Task: estimate the r²SCAN result for heavily doped ZnTe (F-43m) with 1.56% substitution of Zn by In ([In] = 2.8×10²⁰ cm⁻³) (periodic array of neutral dopants, at the undoped r2SCAN+rVV10 lattice, no spin-orbit coupling) (remark: not checked against measurements; its carriers are neither clearly free nor bound).
Answer: calculated ε̄_s(maj) − E<sub>V</sub> of the in-gap In s level, majority spin 1.76 eV, calculated onset of the majority-spin In s-derived gap state above the VBM 1.52 eV, calculated top of the majority-spin In s level in the gap above the valence band edge 1.82 eV, fractional occupation of the majority-spin In s level within the gap 94 % and share on In of the majority-spin In s level in the gap 35 %